Within PBEsol, V3GaN (space group Cmcm, No. 63) is found to have a density of states within about 0.4 eV of the Fermi level of 0.782 states/eV per atom and a highest zone-centre vibration of the computed cell of 658.7 cm⁻¹.

Ta2CoNi3 (space group R-3m) was studied in mBEEF, where its density of states within about 0.4 eV of the Fermi level equals 1.081 states/eV per atom.